{"formula": "NbCo2Cu", "sg": "Fm-3m", "case": "-0.75% biaxial strain in the (001) plane", "xc": "r²SCAN", "lowest optical phonon at the zone centre (negative if imaginary) [cm⁻¹]": 209.3}
{"formula": "As1 Bi3 Ge2 Zn2", "sg": "C2", "xc": "GGA-PBEsol", "lowest optical phonon at the zone centre (negative if imaginary) [cm⁻¹]": 31.90}
{"formula": "MgCd2Se3", "sg": "P3m1", "xc": "r²SCAN", "lowest optical phonon at the zone centre (negative if imaginary) [cm⁻¹]": 22.95, "mean electronic relative permittivity": 5.620, "long-wavelength refractive index (mean over directions)": 2.371}
{"formula": "TaCo2", "sg": "Cmmm", "xc": "HSE", "lowest optical phonon at the zone centre (negative if imaginary) [cm⁻¹]": 98.06}
{"formula": "Au1 Ba2 Fe1 N1", "sg": "P4/mmm", "xc": "GGA-PBEsol", "lowest optical phonon at the zone centre (negative if imaginary) [cm⁻¹]": 32.65}
{"formula": "CuHg2InTeS3", "sg": "P1", "case": "on the lattice of CuHg2GaTeS3", "xc": "MACE-MPA-0 (machine-learned potential)", "lowest optical phonon at the zone centre (negative if imaginary) [cm⁻¹]": 25.19}
{"formula": "Al1 P1 S1 Zn1", "sg": "R3m", "xc": "PET-MAD-S 1.6 (machine-learned potential)", "lowest optical phonon at the zone centre (negative if imaginary) [cm⁻¹]": 88.92}
{"formula": "Hf2 S5 Se1 Ti1", "sg": "Cm", "case": "[100] axis strained by +4.5%, remaining dimensions unchanged", "xc": "rVV10", "lowest optical phonon at the zone centre (negative if imaginary) [cm⁻¹]": -101.2}
{"formula": "bromine pentafluoride", "sg": "Cmc2_1", "xc": "r2SCAN+D3(BJ)", "lowest optical phonon at the zone centre (negative if imaginary) [cm⁻¹]": -33.02}
{"formula": "CuTa2Sb3", "sg": "P-4m2", "case": "on the lattice of CuZr2Sb3", "xc": "PET-OMat-S (machine-learned potential)", "lowest optical phonon at the zone centre (negative if imaginary) [cm⁻¹]": 78.88}
{"formula": "Ca1 O6 Sn1 Y2", "sg": "R3", "case": "ε_biax = +4.5% in the (10-10) plane, all other strains zero", "xc": "GGA-PBEsol", "lowest optical phonon at the zone centre (negative if imaginary) [cm⁻¹]": 120.6}
{"formula": "C1 N1 Ta1 V3", "sg": "Cm", "xc": "PET-OMat-S (machine-learned potential)", "lowest optical phonon at the zone centre (negative if imaginary) [cm⁻¹]": 161.4}
{"formula": "Cr2GaB", "sg": "P63/mmc", "xc": "GGA-PBEsol", "lowest optical phonon at the zone centre (negative if imaginary) [cm⁻¹]": 106.3}
{"formula": "hexagonal yttrium disilicide", "case": "uniaxial strain ε = +1.6% along [0001]", "xc": "optB88-vdW", "lowest optical phonon at the zone centre (negative if imaginary) [cm⁻¹]": 90.71}
{"formula": "wolframite-type gallium tantalate", "sg": "P2/c", "xc": "GGA-PBEsol", "lowest optical phonon at the zone centre (negative if imaginary) [cm⁻¹]": 113.3, "mean electronic relative permittivity": 5.076, "long-wavelength refractive index (mean over directions)": 2.253}
{"formula": "Cd1 S1 Se1 Zn1", "sg": "P3m1", "case": "ε_biax = -2.4% in the (0001) plane, all other strains zero", "xc": "HSE", "lowest optical phonon at the zone centre (negative if imaginary) [cm⁻¹]": 25.25}